Simulation summary

Au2In2SnBi (Cm) was studied in DFT-r2SCAN, where its bulk modulus B_0 equals 54 GPa.
Within DFT-r2SCAN, Mo₂WAl (P4/mmm) is found to have a bulk modulus B_0 of 232 GPa.
Within EAM (force field), Ta7Mo (R-3m) is found to have a bulk modulus B_0 of 200 GPa.
Within PET-OMat-S (machine-learned potential), Ir₂NiO₆ (P4₂/mnm) is found to have a bulk modulus B_0 of 218 GPa.
Within MACE-MPA-0 (machine-learned potential), Mg₆In₂Ga (Immm) is found to have a bulk modulus B_0 of 38 GPa.
Sc₅ZrP₆ (C2/m) was studied in PET-OMat-S (machine-learned potential), where its bulk modulus B_0 equals 99 GPa.
Within DFT-PBEsol, Mg₄Rh₈Al₃Si (Pm3̄m) is found to have a bulk modulus B_0 of 179 GPa.
Sn3Si2GeN8 (Cm) was studied in DFT-PBEsol, where its bulk modulus B_0 equals 215 GPa.
ordered Al₀.₃In₀.₁Ga₀.₆P (P1) was studied in MACE-MPA-0+D3(BJ) (machine-learned potential), where its bulk modulus B_0 equals 88 GPa.
Ge₅Si₄C (R3m) was studied in PET-OMat-S (machine-learned potential), where its bulk modulus B_0 equals 78 GPa.
Sc₄ZrZn (P4/mmm) was studied in DFT-PBEsol, where its bulk modulus B_0 equals 67 GPa.
Lu₆In₂O (Fm3̄m) was studied in MACE-MPA-0 (machine-learned potential), where its bulk modulus B_0 equals 58 GPa.